Calculated properties

Q: What does TM give for Te_Sb (site 2 of 4) in In5AlAs2Sb4 in P1 (1 out of 12) (remark: doubtful: it includes the strain energy of another functional's geometry)?
A: The ΔE_sub is -0.13 eV.

Q: What does DFT-HSE06 give for neutral B_i in D019 Co3Pt (periodic cell with 24 atoms) (remark: doubtful: the cells may be in different spin or electronic states, so their differences needn't come from the stated change)?
A: The N(E) within ~0.4 eV of EF is 0.299 states/eV per atom, the spin polarization near EF is -37.20 %, the total magnetic moment per cell is 36.8 μB and the largest local magnetic moment (spin contribution) is 2.187 μB.

Task: estimate the BLYP result for the MgCd5Te6 (010) surface in Cm (13.7 Å thick film).
Answer: calculated band gap 1.49 eV

Q: What does DFT-PBEsol give for CaMgLa4Se6 in P2/m?
A: The N(E) within ~0.4 eV of EF is 0.400 states/eV per atom.

Q: What does PET-OMat-S (machine-learned potential) give for CoPdZn2 in P4/mmm?
A: The Voigt–Reuss–Hill shear modulus is 58.26 GPa, the Hill-averaged Young's modulus is 154.3 GPa, the elastic stiffness coefficient c11 is 184.7 GPa, the elastic stiffness coefficient c12 is 127.0 GPa, the elastic stiffness coefficient c13 is 126.0 GPa and the elastic stiffness coefficient c33 is 188.2 GPa.

Q: What does HISS give for SnGe5C2 in Cm?
A: The N(E) within ~0.4 eV of EF is 0.008 states/eV per atom.

Task: estimate the MS0 result for Cd substituting for Cu in Cu2MnZrS4 in Fmm2 (1 in 8).
Answer: total magnetic moment per cell 1.002 μB and largest local magnetic moment (spin contribution) 4.230 μB

Task: estimate the DFT-HSE06 result for Ba2Ag2Cu2Se3S in Cm (remark: doubtful: the cell and its end members may not have kept one structure).
Answer: mixing energy relative to BaAgCuSe2 and BaAgCuS2 in the Cmme structure 2.146 meV atom⁻¹